Calculated properties

## cyclo[CCHCHCHCH] adsorbed on Al/Sc-terminated Al3Sc(111)
rev-vdW-DF2 results
d_min(C–Al), adsorbate C to surface Al: 1.99 Å
d_min(C–Sc), adsorbate C to surface Sc: 2.41 Å
longest C-C bond length in the adsorbate: 1.44 Å
d_C–H of the adsorbed species: 1.09 Å

## CH₃C(CH₃)NCCH₃ adsorbed on the Al-terminated θ-CuAl₂(001) surface
rev-vdW-DF2 results
d_min(C–Al), adsorbate C to surface Al: 2.04 Å
d_min(N–Al), adsorbate N to surface Al: 2.01 Å
longest C-C bond length in the adsorbate: 1.53 Å
maximum C–N bond distance in the adsorbate: 1.45 Å

## CCN(ads) on RuAl(100) with Al termination
rev-vdW-DF2 results
d_min(C–Al), adsorbate C to surface Al: 1.97 Å
d_min(N–Al), adsorbate N to surface Al: 1.97 Å
C–C bond length in the adsorbate: 1.35 Å
d_C–N of the adsorbed species: 1.22 Å

## C₂H₄ on the γ-TiAl(110) surface terminated by Al
rev-vdW-DF2 results
d_min(C–Al), adsorbate C to surface Al: 2.10 Å
d_min(C–Ti), adsorbate C to surface Ti: 2.37 Å
d_min(H–Ti), adsorbate H to surface Ti: 2.09 Å
maximum C–H bond distance in the adsorbate: 1.14 Å
C–C bond length in the adsorbate: 1.50 Å

## CH₃ adsorbed on a bare NiAl(110) slab, molecularly adsorbed at 1.08 per nm²
rev-vdW-DF2 results
d_min(C_ads-Al_surf): 2.17 Å